Computed values

At the r2SCAN with HSE06 band edges level, Cl on O's site in CaTe2O5 (space group P21/c) (site 4e at 0.48 0.61 0.09) shows a luminescence band width at 300 K for capture of a hole by the defect with charge 0 of 0.65 eV.
According to r2SCAN with HSE06 band edges, a magnesium substitutional on aluminum (MgAl) in AlTaO<sub>4</sub> (aluminum tantalate) (space group C2/m) has an emission linewidth at 300 K for electron capture by the 0 charge state of 0.73 eV.
According to r2SCAN with HSE06 band edges, a calcium vacancy defect (VCa) in CaGa<sub>2</sub>S<sub>4</sub> (calcium thiogallate) (space group Fddd) (Wyckoff position 8b at (0.12, 0.12, 0.62)) (remark: further charges may be stable) has an emission linewidth at 300 K for electron capture by the +2 charge state of 0.61 eV.
At the r2SCAN with HSE06 band edges level, a lanthanum vacancy defect (VLa) in CuLa<sub>3</sub>SiS<sub>7</sub> (space group P6<sub>3</sub>) (remark: further charges may be stable) shows an emission linewidth at 300 K for electron capture by the -2 charge state of 0.34 eV.
At the r2SCAN with HSE06 band edges level, an oxygen vacancy defect (VO) in beta-lithium phosphate (crystallographic site 2a located at 0, 0.82, 0.83) (remark: further charges may be stable) shows an emission linewidth at 300 K for electron capture by the +1 charge state of 0.93 eV.
At the r2SCAN with HSE06 band edges level, a copper vacancy defect (VCu) in chalcopyrite-type CuPN<sub>2</sub> (remark: further charges may be stable) shows an emission linewidth at 300 K for electron capture by the 0 charge state of 0.38 eV.
According to r2SCAN with HSE06 band edges, a nitrogen substitutional on oxygen (NO) in Ti<sub>4</sub>Ba<sub>2</sub>O<sub>9</sub>F<sub>2</sub> (space group C2/m) (4i position, fractional coordinates 0.35, 0, 0.44) has an emission linewidth at 300 K for electron capture by the 0 charge state of 0.70 eV.
At the r2SCAN+rVV10 with HSE06 band edges level, a rhenium substitutional on tungsten (ReW) in 3R-tungsten diselenide shows a luminescence band width at 300 K for capture of a hole by the defect with charge 0 of 0.20 eV.